Calculated properties

Formula & Space group & Case & Method & Remark & Result \\
\hline
cubic InP & F-43m & H-Se pair (H$_{i}$–Se$_{P}$), charge 0, C3v symmetry, local vibrational mode: the 2nd highest of 2 found about its light atoms, a bend or wag of H across its bond to In, 2-fold degenerate & r2SCAN & - & H→D isotope shift of the defect's harmonic vibrational frequency -194.8 1/cm; H/D wavenumber ratio in the harmonic approximation on deuteration of the defect 1.384 \\
4H-SiC & - & O-C pair (O$_{i}$–C$_{i}$), 4H polytype, charge -1, Cs symmetry, local vibrational mode: the 3rd highest of 5 found about its light atoms, shared by the defect's C and O & r2SCAN & may lie within the host's longitudinal optical band & Δω$_{harm}$ (¹²C→¹³C at defect C) -13.8 1/cm; ν$_{harm}$(¹⁸O) − ν$_{harm}$(¹⁶O) for isotopic substitution of the defect O -20.0 1/cm \\